Within HSE06, a Ga dangling bond (backed by two As and one O) with Ge in place of the Ga near the interface of Al2O3 on cation-terminated In0.5Ga0.5As(001) (0.3 Å deep in In0.5Ga0.5As, measured from interface 2, its cation-terminated (001) bottom face adjoining Al2O3) (remark: one site in one model; one charge is only metastable; this method missed its lab check) is found to have a 0/-1 trap level above the In0.5Ga0.5As valence band edge of 1.95 eV. P_In near the pseudomorphic In0.5Ga0.5As/InP(001) heterointerface (1.0 Å from interface 1 on the InP side, at a site with 2 As and 2 P nearest neighbours) was studied in HSE06 (remark: one site in one model; this method missed its lab check), where its +2/+1 trap level above the In0.5Ga0.5As valence band edge equals 0.42 eV, its (+2/+1) charge transition level below the CBM of In0.5Ga0.5As equals 0.09 eV, its +2/+1 trap level above the InP valence band edge equals 0.88 eV and its (+2/+1) charge transition level below the CBM of InP equals 0.44 eV.